MoCo4Al5 (P4/mmm), -2% equibiaxial strain in (100) by r²SCAN => c lattice constant 14.80 Å, ρ 6.584 g cm⁻³, ⟨d_NN⟩ 2.452 Å, shortest bond length from Mo to its first coordination sphere 2.733 Å, largest Mo–ligand distance in the first coordination shell 2.879 Å, ε_⊥ (normal to the (100) plane) 2.183 %
BaHfSb2O8 (C2/m) by mBEEF => average volume per atom 17.6 Å3/atom
Ga3TiSn2N2 (P3m1) by PBEsol => average volume per atom 19.2 Å3/atom
C2H9N4O4As (Cc), external pressure of 0.5 GPa by HSE06+BSE => E_b (lowest direct exciton) 2.486 eV, energy of the lowest optically active exciton 4.869 eV, n_BSE(589 nm) 1.775
Al2Ga2S5Se (C2), +1.5% biaxial strain in the (001) plane by HSE06 => lattice parameter a 10.85 Å, b 6.205 Å, c lattice constant 6.658 Å, ρ 3.886 g cm⁻³, ⟨d_NN⟩ 2.407 Å, shortest bond length from Se to its first coordination sphere 2.536 Å
LiNbO3-type ZnGeO3 (R3c) by PBEsol+D3 => average electron effective mass 0.22 m_0
NbMn2Te6 (C2/m) by rVV10 => mean Te-site bond distance (CN = 3) 2.737 Å
WMo2S2Se2Te2 (P3m1), P3m1 order with 4% unlike pairs by sX-LDA => computed VBM–CBM gap 0.00 eV